According to PBEsol, Al<sub>Si</sub> (site 2 of 2) in ZrNb<sub>2</sub>Si<sub>2</sub>C<sub>5</sub> in P3m1, no. 156 (1 in 8) has a substitution energy of 0.28 eV.
According to PBEsol, Ni<sub>Ir</sub> in Mg<sub>4</sub>IrPtSn<sub>2</sub> in P-6m2, no. 187 (1 in 4) (remark: doubtful) has a substitution energy of 0.77 eV.
At the LDA level, Si<sub>N</sub> (site 1 of 3) in InGa<sub>5</sub>N<sub>3</sub>As<sub>3</sub> in P3m1, no. 156 (1 in 12) (remark: doubtful: it includes the strain energy of another functional's geometry) shows a substitution energy of 1.87 eV.
At the PBEsol level, Ag substituting for In in AuCu4In in F-43m (1 in 4) shows a substitution energy of 0.42 eV.
At the HSE06+D3(BJ) level, Cr<sub>Si</sub> (site 1 of 2) in silicon diselenide in P2<sub>1</sub>/c, no. 14 (1 in 8) shows a substitution energy of 0.96 eV.
According to HSE06, Sc<sub>Y</sub> (17-fold site) in Y<sub>3</sub>Ag<sub>3</sub>Ga<sub>8</sub> in C2/m, no. 12 (1 in 6) (remark: doubtful: it includes the strain energy of another functional's geometry) has a substitution energy of 0.62 eV.
According to HSE06, Mn<sub>Nb</sub> in D022 niobium trialuminide in I4/mmm, no. 139 (1 in 9) has a substitution energy of 2.10 eV.
At the HSE06 level, Re<sub>V</sub> in A15 V<sub>3</sub>Sn in Pm-3n, no. 223 (1 in 24) shows a substitution energy of -0.43 eV.
At the r2SCAN level, Sb substituting for Hf in NaLaHf2O6 in Imm2 (1 in 8) shows a substitution energy of 8.20 eV.
According to r²SCAN+rVV10, Se<sub>Al</sub> in Rh2O3(II)-type aluminum oxide (1 in 16) (remark: doubtful: it includes the strain energy of another functional's geometry) has a substitution energy of 10.29 eV.
According to PBEsol, Cd substituting for Al (next to 6 Al and 8 Ru) in Ru3PtAl4 in Pmmm (1 in 16) has a substitution energy of 2.76 eV.
According to PBEsol, As<sub>S</sub> (site 4 of 4) in Y<sub>2</sub>MnS<sub>4</sub> in Cmc2<sub>1</sub>, no. 36 (1 in 16) (remark: not the ground state) has a substitution energy of 2.37 eV.
According to AM05, Zn<sub>Ga</sub> in Ni<sub>3</sub>Ga<sub>2</sub>Al in P-3m1, no. 164 (1 in 12) (remark: doubtful: it includes the strain energy of another functional's geometry) has a substitution energy of 0.28 eV.
According to GAM, Bi<sub>Sb</sub> in LaAgSb in P6<sub>3</sub>/mmc, no. 194 (1 in 12) (remark: doubtful: it relaxed to a cell whose proportions differ from the given one's by over 8%) has a substitution energy of 0.39 eV.
At the PET-OMat-S (machine-learned potential) level, Ru<sub>Pt</sub> in fluorite-type PtSn<sub>2</sub> in Fm-3m, no. 225 (1 in 8) shows a substitution energy of 0.79 eV.
According to HSE06, Pd substituting for Rh in PuRh2 in Fd-3m (1 in 16) (remark: doubtful: it includes the strain energy of another functional's geometry) has a substitution energy of -5.64 eV.
At the r²SCAN+D3(BJ)-ATM level, Zr<sub>Y</sub> (9-fold site) in Y<sub>2</sub>I<sub>3</sub> in C2/m, no. 12 (1 in 12) shows a substitution energy of 1.26 eV.
According to HSE06, In<sub>Pb</sub> (site 3 of 3) in Pb<sub>3</sub>TiSn<sub>2</sub>O<sub>9</sub> in P3m1, no. 156 (1 in 6) (remark: doubtful: it includes the strain energy of another functional's geometry) has a substitution energy of 1.24 eV.
According to BEEF-vdW, Ta<sub>Y</sub> (next to 10 Ga and 3 Ni) in Y<sub>2</sub>RuNiGa<sub>4</sub> in Amm2, no. 38 (1 in 8) (remark: doubtful: it includes the strain energy of another functional's geometry) has a substitution energy of 1.87 eV.
According to PET-OMat-S (machine-learned potential), Ce<sub>La</sub> in MgLa<sub>2</sub>Si<sub>2</sub> in P4/mbm, no. 127 (1 in 12) has a substitution energy of 0.26 eV.
At the SevenNet-l3i5 (machine-learned potential) level, B<sub>C</sub> (site 2 of 3) in Hf<sub>4</sub>Zr<sub>3</sub>C<sub>3</sub>N<sub>4</sub> in Cm, no. 8 (1 in 9) shows a substitution energy of 0.77 eV.
At the LAK level, Bi<sub>Cd</sub> in chalcopyrite cadmium silicon arsenide in I-42d, no. 122 (1 in 8) (remark: doubtful: it includes the strain energy of another functional's geometry) shows a substitution energy of 2.49 eV.
At the SCAN+rVV10 level, Nb<sub>W</sub> (site 2 of 2) in HfW<sub>3</sub>C<sub>4</sub> in P-1, no. 2 (1 in 12) (remark: doubtful: it includes the strain energy of another functional's geometry) shows a substitution energy of -2.29 eV.
According to r²SCAN+D4, P<sub>O</sub> in Ca<sub>3</sub>SiO in Imma, no. 74 (1 in 6) has a substitution energy of 6.34 eV.